Calculated properties

La2MgRh3Ga4 intermetallic (P-4m2) by r2SCAN => D(EF) 0.72 per eV per atom
Sc2PdZn3 intermetallic (Fmmm) by r2SCAN => D(EF) 0.49 per eV per atom
SrPtAuBi2 (P21/m) by r²SCAN+rVV10 => D(EF) 0.39 per eV per atom
CaAu4Zn6 (P-6m2) by r2SCAN => D(EF) 0.34 per eV per atom
Ti2CoNi intermetallic (P4/mmm) by r2SCAN => D(EF) 0.87 per eV per atom
Er2Pd2Pb (P4/mbm) by r2SCAN => D(EF) 0.53 per eV per atom
Sr2Pt6SiAs (R-3m) by r2SCAN => D(EF) 0.34 per eV per atom
La4GeSi (Pmmn) by r2SCAN => D(EF) 0.74 per eV per atom
EuPdPb2 intermetallic (Cmcm) by r2SCAN => D(EF) 0.45 per eV per atom
Y5Sb4Se (Immm) by r²SCAN+rVV10 => D(EF) 0.22 per eV per atom
lanthanum silver zinc silicide La3Ag2Zn2Si4 (Immm) by r2SCAN => D(EF) 0.41 per eV per atom
Rh6IrPt intermetallic (P4/mmm) by r2SCAN => D(EF) 1.16 per eV per atom
nickel palladium telluride Ni2PdTe3 (P21/m) by r²SCAN+rVV10 => D(EF) 0.64 per eV per atom
Nb4VGe3 (I4/mcm) by r2SCAN => D(EF) 0.34 per eV per atom
hafnium titanium arsenide HfTiAs (I4/mmm) by r2SCAN => D(EF) 0.44 per eV per atom
Hf4AuPN2 (P-6m2) by r2SCAN => D(EF) 0.27 per eV per atom
Zr2BC (Cmcm) by r2SCAN => D(EF) 0.33 per eV per atom
Sc3Au2Al intermetallic (P4/mmm) by r2SCAN => D(EF) 0.51 per eV per atom
Sc8C3P2 (C2/m) by r2SCAN => D(EF) 0.58 per eV per atom
hafnium iron silicide HfFeSi (P-62m) by r2SCAN => D(EF) 0.36 per eV per atom
Sc4SbAsTe2 (P2/m) by r2SCAN => D(EF) 0.52 per eV per atom
HfTi2Nb (P4/mmm) by r2SCAN => D(EF) 0.91 per eV per atom
CaPdAl intermetallic (Pnma) by r2SCAN => D(EF) 0.42 per eV per atom
ZrTi7Co5 intermetallic (Imm2) by r2SCAN => D(EF) 1.04 per eV per atom
lanthanum platinum phosphide La2PtP (R-3m) by r²SCAN+rVV10 => D(EF) 0.73 per eV per atom
ScTiGe4 (Amm2) by r2SCAN => D(EF) 0.30 per eV per atom
HfTa4Nb3 intermetallic (P4/mmm) by r2SCAN => D(EF) 1.38 per eV per atom
Sr2AgAu2 (Immm) by r2SCAN => D(EF) 0.44 per eV per atom
L21 Ir2MnAl by r2SCAN => D(EF) 0.44 per eV per atom
scandium tin germanide Sc5SnGe2 (I4/mcm) by r2SCAN => D(EF) 0.74 per eV per atom
V2Fe5 (I4/mmm) by r2SCAN => D(EF) 0.59 per eV per atom
Sr2PdGa10 intermetallic (I4/mmm) by r2SCAN => D(EF) 0.28 per eV per atom